* Ir(Ti) Σ11 (113)/[11̄0] symmetric tilt grain boundary, fcc Ir host with Ti at the boundary, replacing Ir at the most compressed boundary site, coverage of one solute atom per 0.86 nm²: r2SCAN meta-GGA (remark: this method missed its lab check) E_seg relative to a substitutional site in bulk Ir (negative if bound) 0.04 eV